r2SCAN run on rhombohedral (R3m) InGaZnO4 in which 6.25% of the Zn is replaced by Ta ([Ta] = 7.7×10²⁰ cm⁻³), non-SOC calculation, crystal with distinct Ga and Zn layers, ordered array of charge-neutral dopants, local symmetry Cs, undoped lattice constants from r2SCAN (remark: not checked against measurements) finished: shift of the valence band edge on doping (aligned at the host's cores) = -0.071 eV, spectral weight kept by the valence band edge = 75 %, share of the valence band edge on Ta = 0.1 %, shift of the conduction band edge on doping (aligned at the host's cores) = -0.078 eV, spectral weight kept by the conduction band edge = 99 %, share of the conduction band edge on Ta = 0.4 %
r2SCAN run on SnS-type monolayer of SiGeTe2 (Si and Te above, Ge and Te below), uniform polarization reversal at fixed lattice (remark: not checked against measurements; the gap closes away from the polar form, so it's sensitive to the k-mesh) finished: switching barrier = 166.54 meV per 4-atom cell